tetragonal Eu2SeS [P4/mmm] by GGA-PBE → calculated band gap 0.00 eV
L11 PtPd [R-3m] by GGA-PBE → volume 15.4 Å³ per atom
WC-type NbN [P-6m2], (11-20) surface, 10.4 Å film by GGA-PBE → density of states within about 0.2 eV of the Fermi level 0.462 states/eV per atom
Tl3Al2GaSe5Te [Cm] by PBE+D3(BJ) → formation energy -0.38 eV per atom
orthorhombic HfPdSi(001) [Pnma], t_film = 11.3 Å by GGA-PBEsol → surface energy 2.62 J/m²
orthorhombic In2Ga3P5(100) [Imm2], t_film = 4.0 Å by GGA-PBE → ionization potential 5.55 eV
trigonal CaMgTe2 [P3m1] by GGA-PBEsol → shear modulus (Hill average) 4.65 GPa, Young's modulus (Hill average) 13.27 GPa, elastic constant C11 37.08 GPa, elastic constant C12 25.02 GPa, elastic constant C13 26.09 GPa
trigonal InVC2 [P3m1], point defect N_C (next to 1 V), 6.25% N doping by GGA-PBE → net spin moment of the cell 1.184 μB, largest spin moment on one atom 0.326 μB
Bi3SbSe2Te4 [Pm], sheet, 2 layers by PBE+D3(BJ) → cleavage energy 0.44 J/m²
trigonal TiSSe [P3m1], point defect Sb_Se (site 2 of 3), 8.33% Sb doping by PBE+D3(BJ) → density of states within about 0.4 eV of the Fermi level 0.358 states/eV per atom
monoclinic VMoCoNi3 [C2] by PET-OMat-S (machine-learned potential) → transverse speed of sound in a polycrystal 3.102 km/s, elastic Debye temperature 454.4 K
orthorhombic HfZrTiSiO8 [Imm2] by GGA-PBEsol (remark: doubtful: the cell and its end members may not have kept one structure) → energy of mixing from HfZrTi2O8 and HfZrSi2O8 in the Imm2 structure -1.153 meV/atom
trigonal PtSeTe(11-20) [P3m1], t_film = 3.9 Å by GGA-PBEsol → ionization potential 4.36 eV
rhombohedral Bi2Se3, atomically thin sheet, thickness of 2 layers by vdW-DF → ionization potential 5.67 eV
Mo3WS8 [Imm2], Bi substituting for Mo (site 2 of 2), 1 in 6 by LDA → calculated widest gap near the Fermi level 0.206 eV, calculated gap between filled and empty levels 0.000 eV
SnSiO4 [Cmmm], (010) surface, 9.8 Å film by r²SCAN → ionization potential 7.31 eV
hexagonal VSi2(0001), t_film = 4.2 Å by PW91 (remark: doubtful: it includes the strain energy of another functional's geometry) → surface energy 2.02 J/m²
Pt2GeSi, (010) slab, around 12 Å in thickness, indices relative to the ordered structure's axes, outermost Ge exchanged for Pd by GGA-PBE → work function 4.76 eV
tetragonal PdAu3 [I4/mmm] by GGA-PBEsol → density of states within about 0.2 eV of the Fermi level 0.326 states/eV per atom, mean Fermi velocity 9.147 10⁵ m/s
tetragonal SnGeO4(001) [I4_1/a], t_film = 5.4 Å by r²SCAN → mean distance to the nearest neighbour 1.830 Å, distance between the film's outermost nuclei 4.514 Å, shortest distance between two atoms 1.787 Å
trigonal Se [P3221], S substituting for Se, 1 in 27 by HSE06@PBE → calculated widest gap near the Fermi level 1.054 eV, calculated gap between filled and empty levels 1.054 eV [measured: undoped Se (P3121): band gap = 1.79 eV]
cubic K3Sb(110), t_film = 17.4 Å by LDA → mean distance to the nearest neighbour 3.434 Å, distance between the film's outermost nuclei 15.54 Å
trigonal HfWN [P31m], point defect C_N (site 1 of 2), 11.1% C doping by WC → density of states within about 0.4 eV of the Fermi level 0.300 states/eV per atom
trigonal ScNbS2Se2 [P3m1], point defect S_i[0], periodic cell with 24 atoms by LDA → density of states within about 0.4 eV of the Fermi level 0.361 states/eV per atom